Computed values

DFT-r2SCAN gives YSn2 intermetallic (Cmcm) an average DOS within approximately ±0.2 eV of the Fermi level of 0.410 states/eV per atom.
DFT-r2SCAN predicts that MoCo7 intermetallic (Pmmm) has an average DOS within approximately ±0.2 eV of the Fermi level of 0.759 states/eV per atom, a near-E_F spin polarization of -34.98 % and a highest spin moment of any atom of 1.964 μB.
r2SCAN+SOC gives the lutetium silicide Lu3Si7 (Cmmm) an average DOS within approximately ±0.2 eV of the Fermi level of 0.215 states/eV per atom.
DFT-r2SCAN gives SnSi3C2Ge2 (Cm) (at 1.5 GPa) an average DOS within approximately ±0.2 eV of the Fermi level of 0.219 states/eV per atom.
SCAN gives the hafnium tungsten boride HfWB2 (Amm2) an average DOS within approximately ±0.2 eV of the Fermi level of 0.156 states/eV per atom.
MGGAC predicts that WAu4 intermetallic (I4/m) has an average DOS within approximately ±0.2 eV of the Fermi level of 0.913 states/eV per atom.
rev-vdW-DF2 gives TaSn2S2Se4 (P3m1) an average DOS within approximately ±0.2 eV of the Fermi level of 0.297 states/eV per atom.
revTPSS gives the vanadium tantalum niobium nitride VTaNbN3 (P3m1) (external pressure of 3 GPa) an average DOS within approximately ±0.2 eV of the Fermi level of 0.588 states/eV per atom.